{"formula": "TaPd6Cu5", "sg": "Cmmm", "case": "(010) surface, 5.9 Å film", "xc": "hybrid DFT (HSE06)", "calculated band gap [eV]": 0.0}
{"formula": "MgCdS2", "case": "(010) film, about 13 Å thick, with Sn for the outermost Mg", "xc": "hybrid DFT (HSE06)", "calculated band gap [eV]": 1.1}
{"formula": "hexagonal CuMgP (10-10) surface", "sg": "P-62m, #189", "case": "slab thickness = 10.9 Å", "xc": "r²SCAN+rVV10", "calculated band gap [eV]": 0.0}
{"formula": "HgZnSSe", "sg": "P2221", "xc": "WC", "remark": "doubtful: the gap is so narrow that the bands may be crossed or inverted", "calculated band gap [eV]": 0.1}
{"formula": "Ra4Mg4SbP3H4", "sg": "P3m1", "xc": "SCAN0", "calculated band gap [eV]": 3.4}
{"formula": "monoclinic HgCu2SiS3Se (010) surface", "sg": "Cm, #8", "case": "slab thickness = 11.6 Å", "xc": "hybrid DFT (HSE06)", "calculated band gap [eV]": 1.9}
{"formula": "rhombohedral Ni7Mo6 (10-11) surface", "sg": "R-3m, #166", "case": "slab thickness = 4.0 Å", "xc": "DFT (LDA)", "calculated band gap [eV]": 0.0}
{"formula": "Nb2IrCo3", "sg": "P63/mmc", "case": "(10-10) surface, 4.1 Å film", "xc": "DFT (LDA)", "calculated band gap [eV]": 0.0}